Simulation summary

Q: What does r2SCAN+rVV10 shifted to the HSE06 gap give for Ag(O2)F2 [C2/m, No. 12]?
A: The refractive index at 589 nm (at 37° from c) is 1.49, the refractive index at 589 nm (at 36° from a) is 1.81 and the refractive index at 589 nm (along b) is 2.14.